Computed values

| compound | symmetry | case | functional | density of states within about 0.2 eV of the Fermi level [states/eV per atom] |
|---|---|---|---|---|
| PtNbSi | Pnma | (110)-oriented surface, 9.8 Å thick film | EV93 | 0.707 |